Calculated properties

β-ZrNCl, -4.5% (0001) biaxial strain | LDA | effective mass of electrons: 0.73 m₀
tetragonal Sr2AuGaO4 (space group P4/mmm) | PBE | volume per atom: 15.2 Å3/atom
rhombohedral AgAl (space group R-3m), [0001] axis strained by +2.4%, remaining dimensions unchanged | PBE | mean nearest-neighbor separation: 2.852 Å | smallest first-neighbour distance of silver: 2.852 Å | distance from Ag to its farthest first-shell neighbor: 2.966 Å
tetragonal CaZn3O4 (space group I-42m) | r2SCAN | effective mass of electrons: 0.28 m₀
low quartz (SiO2), under uniaxial strain of +2% in the [0001] direction | PBEsol | cell length a: 4.953 Å | unit-cell parameter c: 5.562 Å | density: 2.534 g/cm³ | mean nearest-neighbor separation: 1.621 Å | smallest first-neighbour distance of silicon: 1.621 Å | distance from Si to its farthest first-shell neighbor: 1.625 Å; vs experiment: unstrained SiO2 (quartz (low, below 573 C), P3121): a = 4.913, c = 5.404 Å; unstrained SiO2 (quartz, P3121): density = 2.655 g/cm³ (given as specific gravity)
trigonal In4TeSeS2 (space group P3m1) | optB88-vdW (remark: doubtful: the gap is so narrow that the bands may be crossed or inverted) | theoretical smallest direct gap: 0.064 eV
HfSeO, 2D sheet, biaxial in-plane strain ε = +2% | rVV10 (remark: doubtful) | electron affinity χ: 2.62 eV
monoclinic Al4As3Sb (space group Cm) | SCAN | theoretical smallest direct gap: 1.291 eV
tetragonal SnSi2C3 (space group I-4m2), +1.2% (001) biaxial strain | PBEsol | hole effective mass (harmonic mean over directions): 0.432 m₀ | strain energy per atom: 3.509 meV/atom | average in-plane stress (σxx + σyy)/2 (tensile > 0): 3.945 GPa
tetragonal MnCoPt3Ni3 (space group P4mm) | PBEsol | net magnetic moment μ: 1.01 Bohr magnetons per atom
rhombohedral NaTaO3 (space group R-3) | GLLB-SC | theoretical smallest direct gap: 7.615 eV; vs experiment: NaTaO3 (perovskite, Pnma): band gap = 4.0 eV (powder, solid-state synthesis at 850 °C)
trigonal CrMnPGe (space group P3m1) | PET-OMat-S (machine-learned potential) (remark: not the ground state) | single-crystal elastic constant C44: 156.0 GPa | Poisson's ratio (Voigt–Reuss–Hill average): 0.212 | polycrystalline longitudinal sound velocity: 5.740 km s⁻¹ | polycrystalline transverse sound velocity: 3.472 km s⁻¹ | elastic Debye temperature θD: 485.9 K
TaCo4Ni3Si4 (space group Pm) | PBEsol | E_f: -0.49 eV per atom
monoclinic ZrNb3Si4 (space group Pm) | PBEsol | E_f: -0.72 eV per atom
tetragonal Li2ZnCdP2 (space group P-4m2), under uniaxial strain of +2% in the [100] direction | PBE | unit-cell parameter c: 5.920 Å | density: 3.966 g/cm³ | mean nearest-neighbor separation: 2.549 Å | smallest first-neighbour distance of zinc: 2.504 Å | distance from Zn to its farthest first-shell neighbor: 2.543 Å | mean lateral strain ε_lat: -0.385 %
tetragonal KMgYN2 (space group P-4m2), at p = 3 GPa | PET-OMAD-S (machine-learned potential) | volume per atom: 19.8 Å3/atom